Formula  System  Functional  Remark  Result
hydroxylated rutile SnO2(110), with 4.7 terminal OH and 4.7 bridging OH per nm²  reaction O-H* + O-GaEt2* → (O)2GaEt* + C2H6 (later ligand exchange; following O-H* + GaEt3 → O-GaEt2* + C2H6; the grafted Ga is bonded to one O and one OH of the surface), 1.29 nm² cell  r2SCAN+rVV10  other bonds change too; sensitive to the slab's thickness  Bader charge of the reacting Ga atom at the transition state 1.61 e; Bader charge of the reacting C atom at the transition state -0.50 e
(10-10) surface of GaN with one NH2 bonded to each outermost gallium atom and one H to each outermost nitrogen atom  etch step *Ga + *NH2 + HF(g) + HF(g) → *Ga-F + HF(g) + NH3(g) (HF turning NH2 into NH3, with a second HF as the proton's relay), supercell cross-section 0.99 nm²  r2SCAN+rVV10  the saddle covers only a later part of the step; the saddle covers only part of the step; charges from the smooth valence density  Bader charge of the reacting Ga atom at the transition state 1.75 e; Bader charge of the reacting N atom at the transition state -1.29 e